DFT results

We ran r2SCAN on an O atom (bonded to 2 In and 2 Ga; 2.99 Å from the defect) at an O vacancy holding two H (charge +2; as one H on metal and a hydroxyl; the missing O was bonded to 2 In, 1 Ga and 1 Zn; nearest metals Ga at 2.0 Å, In at 2.2 Å, Zn at 2.5 Å, In at 2.5 Å and Zn at 3.2 Å) in amorphous InGaZnO4 (remark: such values missed their lab check; a learned potential made the glass) and found that its ¹⁷O quadrupolar coupling constant C_Q is -2.13 MHz and its EFG asymmetry parameter η is 0.29.